{"formula": "Ta(NMe2)5 adsorbed on bare β-Ga2O3(010)", "case": "coverage 0.73 per nm², reacted: split into TaC8H24N4 (on Ga and O) and C2H6N (on Ga), 1 Ta-N bond opened", "xc": "rev-vdW-DF2//r2SCAN+rVV10", "remark": "not checked against measurements; the surface is metastable, as it has a lower form; other products may be lower", "E_ads for reactive adsorption from the gas phase (negative if exothermic) [eV]": -4.71}